Simulation summary

Within HSE06 (relaxed in HSE06) + transition-state theory with r2SCAN prefactors, a-InGaZnO4 with interstitial H (168-atom sample no. 5) (remark: a learned potential made the glass; the activation energy is too high, to judge by measurements) is found to have a log10 diffusion coefficient (cm²/s) of the defect with charge +1 at T = 100 °C of -18.0, a log10 diffusion coefficient (cm²/s) of the defect with charge +1 at T = 200 °C of -14.7, a log10 diffusion coefficient (cm²/s) of the defect with charge +1 at T = 300 °C of -12.5 and a log10 diffusion coefficient (cm²/s) of the defect with charge +1 at T = 400 °C of -10.9.
Within DD-PBE0 + transition-state theory with r2SCAN prefactors, hydrogen interstitial defect in a-Ga-Zn-O, Ga/Zn = 5/1 (174-atom sample no. 5) (remark: a learned potential made the glass; the activation energy is too high, to judge by measurements) is found to have a common logarithm of the defect's effective diffusion coefficient in cm² s⁻¹, 100 °C, EF = EC, trapping at charge -1 included of -30.9, a common logarithm of the defect's effective diffusion coefficient in cm² s⁻¹, 200 °C, EF = EC, trapping at charge -1 included of -24.6, a common logarithm of the defect's effective diffusion coefficient in cm² s⁻¹, 300 °C, EF = EC, trapping at charge -1 included of -20.5 and a common logarithm of the defect's effective diffusion coefficient in cm² s⁻¹, 400 °C, EF = EC, trapping at charge -1 included of -17.7.
oxygen vacancy in amorphous Ga–Zn–O (Ga:Zn = 1:1) (162-atom sample no. 8) was studied in DD-PBE0 + transition-state theory with r2SCAN prefactors (remark: a learned potential made the glass; not checked against measurements), where its common logarithm of the defect's effective diffusion coefficient in cm² s⁻¹, 100 °C, EF = EC, trapping at charge 0 included equals -40.5, its common logarithm of the defect's effective diffusion coefficient in cm² s⁻¹, 200 °C, EF = EC, trapping at charge 0 included equals -31.8, its common logarithm of the defect's effective diffusion coefficient in cm² s⁻¹, 300 °C, EF = EC, trapping at charge 0 included equals -26.1 and its common logarithm of the defect's effective diffusion coefficient in cm² s⁻¹, 400 °C, EF = EC, trapping at charge 0 included equals -22.2.
an O vacancy in amorphous Ga2O3 (180-atom sample no. 8) was studied in HISS + transition-state theory with r2SCAN prefactors (remark: a learned potential made the glass; not checked against measurements; the highest saddle's energy is only estimated), where its log10 diffusion coefficient (cm²/s) of the defect with charge +2 at T = 100 °C equals -23.1, its log10 diffusion coefficient (cm²/s) of the defect with charge +2 at T = 200 °C equals -18.6, its log10 diffusion coefficient (cm²/s) of the defect with charge +2 at T = 300 °C equals -15.6 and its log10 diffusion coefficient (cm²/s) of the defect with charge +2 at T = 400 °C equals -13.5.
Within HISS + transition-state theory with r2SCAN prefactors, an O vacancy in amorphous In-Zn oxide (In:Zn = 1:1) (162-atom sample no. 5) (remark: a learned potential made the glass; not checked against measurements; the highest saddle's energy is only estimated; corrected for the glass's own relaxation) is found to have a log10 diffusion coefficient (cm²/s) of the defect with charge +2 at T = 100 °C of -19.3, a log10 diffusion coefficient (cm²/s) of the defect with charge +2 at T = 200 °C of -15.6, a log10 diffusion coefficient (cm²/s) of the defect with charge +2 at T = 300 °C of -13.3 and a log10 diffusion coefficient (cm²/s) of the defect with charge +2 at T = 400 °C of -11.7.
Within HSE06 (relaxed in HSE06) + transition-state theory with r2SCAN prefactors, hydrogen interstitial defect in a-In-Ga-O, In/Ga = 3/1 (180-atom sample no. 8) (remark: a learned potential made the glass; the activation energy is too high, to judge by measurements) is found to have a log10 diffusion coefficient (cm²/s) of the defect with charge +1 at T = 100 °C of -21.6, a log10 diffusion coefficient (cm²/s) of the defect with charge +1 at T = 200 °C of -17.4, a log10 diffusion coefficient (cm²/s) of the defect with charge +1 at T = 300 °C of -14.6 and a log10 diffusion coefficient (cm²/s) of the defect with charge +1 at T = 400 °C of -12.7.
an O vacancy in amorphous In-Ga-Zn oxide (In:Ga:Zn = 2:1:1) (171-atom sample no. 3) was studied in HSE06 (relaxed in HSE06) + transition-state theory with r2SCAN prefactors (remark: a learned potential made the glass; not checked against measurements; the highest saddle's energy is only estimated), where its log10 diffusion coefficient (cm²/s) of the defect with charge +2 at T = 100 °C equals -17.7, its log10 diffusion coefficient (cm²/s) of the defect with charge +2 at T = 200 °C equals -14.0, its log10 diffusion coefficient (cm²/s) of the defect with charge +2 at T = 300 °C equals -11.6 and its log10 diffusion coefficient (cm²/s) of the defect with charge +2 at T = 400 °C equals -9.9.
Within HSE06 + transition-state theory with r2SCAN prefactors, an O vacancy in amorphous In-Ga oxide (In:Ga = 1:5) (180-atom sample no. 1) (remark: a learned potential made the glass; not checked against measurements) is found to have a common logarithm of the defect's effective diffusion coefficient in cm² s⁻¹, 100 °C, EF = EC, trapping at charge 0 included of -23.1, a common logarithm of the defect's effective diffusion coefficient in cm² s⁻¹, 200 °C, EF = EC, trapping at charge 0 included of -18.7, a common logarithm of the defect's effective diffusion coefficient in cm² s⁻¹, 300 °C, EF = EC, trapping at charge 0 included of -15.7 and a common logarithm of the defect's effective diffusion coefficient in cm² s⁻¹, 400 °C, EF = EC, trapping at charge 0 included of -13.6.
Within HSE06 + transition-state theory with r2SCAN prefactors, hydrogen interstitial defect in a-Ga-Zn-O, Ga/Zn = 1/5 (150-atom sample no. 6) (remark: a learned potential made the glass; the activation energy is too high, to judge by measurements) is found to have a log10 diffusion coefficient (cm²/s) of the defect with charge +1 at T = 100 °C of -20.3, a log10 diffusion coefficient (cm²/s) of the defect with charge +1 at T = 200 °C of -16.4, a log10 diffusion coefficient (cm²/s) of the defect with charge +1 at T = 300 °C of -13.8 and a log10 diffusion coefficient (cm²/s) of the defect with charge +1 at T = 400 °C of -12.0.
oxygen vacancy in amorphous indium–gallium–zinc oxide (In:Ga:Zn atomic ratio 2:1:2) (161-atom sample no. 6) was studied in DD-PBE0 + transition-state theory with r2SCAN prefactors (remark: a learned potential made the glass; not checked against measurements; the highest saddle's energy is only estimated; corrected for the glass's own relaxation), where its log10 diffusion coefficient (cm²/s) of the defect with charge +2 at T = 100 °C equals -24.0, its log10 diffusion coefficient (cm²/s) of the defect with charge +2 at T = 200 °C equals -19.4, its log10 diffusion coefficient (cm²/s) of the defect with charge +2 at T = 300 °C equals -16.3 and its log10 diffusion coefficient (cm²/s) of the defect with charge +2 at T = 400 °C equals -14.2.
Within HSE06 + transition-state theory with r2SCAN prefactors, oxygen vacancy in amorphous In–Ga–O (In:Ga = 1:2) (mean over samples) (remark: a learned potential made the glass; not checked against measurements) is found to have a log10 diffusion coefficient (cm²/s) of the defect with charge +2 at T = 100 °C of -20.9, a log10 diffusion coefficient (cm²/s) of the defect with charge +2 at T = 200 °C of -16.6, a log10 diffusion coefficient (cm²/s) of the defect with charge +2 at T = 300 °C of -13.9 and a log10 diffusion coefficient (cm²/s) of the defect with charge +2 at T = 400 °C of -12.0.
Within r2SCAN + transition-state theory, hydrogen interstitial defect in a-In-Zn-O, In/Zn = 5/1 (174-atom sample no. 5) (remark: a learned potential made the glass; the activation energy is too high, to judge by measurements) is found to have a log10 diffusion coefficient (cm²/s) of the defect with charge +1 at T = 100 °C of -18.6, a log10 diffusion coefficient (cm²/s) of the defect with charge +1 at T = 200 °C of -14.8, a log10 diffusion coefficient (cm²/s) of the defect with charge +1 at T = 300 °C of -12.3 and a log10 diffusion coefficient (cm²/s) of the defect with charge +1 at T = 400 °C of -10.5.